DFT results

Formula; Symmetry; Functional; E_form [eV/atom]; expt.
BiCuSeBr2; Pnma; HSE06+D3; -0.53; -
LiMnAuAl; F-43m; DFT (r2SCAN); -0.39; -
rhombohedral Lu2B3; R-3m; DFT (r2SCAN); -0.67; -
monoclinic Cs3Ag4C16Cl7; Pm; r2SCAN+rVV10; -0.61; -
orthorhombic rubidium tantalate (RbTaO3); Amm2; r2SCANh; -2.84; -
orthorhombic Na2CdSe2; Cmc21; r2SCAN+rVV10; -1.07; -
NaNiF3; Pnma; DFT (r2SCAN); -2.58; -
monoclinic Cs2Al2Sn3O10; C2/m; DFT (r2SCAN); -2.21; -
Cu2ZnHfTe4; P-42m; HSEsol; -0.57; -
cubic MnCuZnAl; F-43m; DFT (r2SCAN); -0.15; -
LiBeBO3; Cc; DFT (r2SCAN); -2.66; -
hexagonal BaPt2Ga3; P6/mmm; DFT (r2SCAN); -0.65; -
KNaMg2F6; Fm-3m; DFT-PBE; -3.22; -
monoclinic Mn2O4H; P2/m; r2SCAN+U; -1.74; -
CsCo2O4; I-4; r2SCAN+U; -1.17; -
monoclinic Ba2CuO3Br; C2/m; r2SCAN+rVV10; -2.02; -
orthorhombic CsCuHfSe3; Cmcm; DFT-PBE; -1.12; -
trigonal cesium hexafluorotantalate (CsTaF6); P3m1; PBE0; -3.43; -
hexagonal Li2EuBe2Ge2; P63/mmc; r2SCAN+rVV10; -0.41; -
tetragonal K2TlClF4; P4/mmm; DFT (r2SCAN); -2.35; -
rhombohedral PtGaAl; R-3m; DFT (r2SCAN); -0.81; -
NaMgNbO4; Imma; DFT (r2SCAN); -2.71; -
rhombohedral tin monoxide (SnO); R-3; DFT-PBE; -1.22; SnO (P4/nmm): formation enthalpy = -285 kJ/mol (298 K)
(PCl3)(PIBr2Cl2); Cm; r2SCAN+D4; -0.61; -
SrPtAs; P63/mmc; DFT (r2SCAN); -1.15; -
Ti4Be3Si3; Amm2; DFT (r2SCAN); -0.59; -
monoclinic TlNbO4; C2/c; DFT (r2SCAN); -1.99; -
monoclinic CuTeSeCl; P21/c; r2SCAN+D4; -0.38; -
monoclinic LiCo(SO4)2; C2/m; PBE+U; -1.68; -
Ag3SI; R3; DFT (r2SCAN); -0.17; -
cubic Ca6BiO8; Fm-3m; DFT (r2SCAN); -2.77; -
cubic Yb3SnN; Pm-3m; DFT (r2SCAN); -1.21; -